{"formula": "rhombohedral EuBN2", "sg": "R-3c, rhombohedral", "xc": "r2SCAN", "interband ε2 at 0.5 eV": 26, "interband ε2 at 0.75 eV": 15, "interband ε2 at 1 eV": 7.1, "interband ε2 at 1.25 eV": 5.8, "interband ε2 at 1.5 eV": 4.5, "interband ε2 at 2 eV": 2.1}
{"formula": "monoclinic BaNi3Ge2", "sg": "C2/m, monoclinic", "xc": "r2SCAN", "shortest Ni–Ge bond length [Å]": 2.28, "shortest Ba–Ge bond length [Å]": 3.34}